Computed values

According to r²SCAN, monoclinic Ca$_3$PaN$_4$ (#13) has a minimum Pa–N interatomic distance of 2.22 Å and a minimum Ca–N interatomic distance of 2.45 Å.
According to HSE06, cubic GdIrZn$_4$ (#216) has a theoretical energy gap of 0.96 eV.